We ran HSE06 on the (11-20) facet of KGdTe<sub>2</sub> (R-3m, rhombohedral) (8.9 Å thick film) and found that its maximum local spin moment is 7.087 Bohr magnetons.

When a neutral Cu vacancy in NaCuClI (P3m1) (36-atom cell) is calculated with HSE06, the computed maximum gap around the Fermi energy is 3.248 eV and the computed energy gap between occupied and unoccupied states is 0.000 eV.

We ran SCAN on the neutral Ag<sub>i</sub> defect in AgInS<sub>2</sub> (R3m, rhombohedral) (28-atom cell, chemical potentials of the pure elements) (remark: doubtful: it includes the strain energy of another functional's geometry) and found that its E<sub>f</sub> is 0.56 eV.

We ran r2SCAN on the Sb<sub>Ge</sub> defect in alpha-cristobalite GeO<sub>2</sub> (site fraction 1/8) and found that its computed maximum gap around the Fermi energy is 1.751 eV and its computed energy gap between occupied and unoccupied states is 0.883 eV. As measured, undoped GeO2 (rutile, P42/mnm) has a band gap of 4.68 eV.

We ran r2SCAN on the (10-10) facet of NiCuSb<sub>2</sub> (P-3m1, trigonal) (14.0 Å thick film) and found that its mean NN distance is 2.541 Å, its slab thickness between the outermost nuclei is 12.58 Å and its smallest interatomic separation is 2.487 Å.

We ran PET-MAD-S 1.6 (machine-learned potential) on a neutral Se vacancy (site 7 of 9) in Pt5SSe9 (P3m1) (45-atom cell, from the pure elements) (remark: doubtful: it includes the strain energy of another functional's geometry) and found that its E<sub>f</sub> is 2.00 eV.

When the (100) facet of YCoSb<sub>2</sub> (P4/nmm, tetragonal) (8.5 Å thick film) is calculated with v2-sregTM, the computed energy band gap is 0.00 eV.

We ran PBEsol on Pt5Ge (C2/m) and found that its E<sub>form</sub> is -0.21 eV per atom.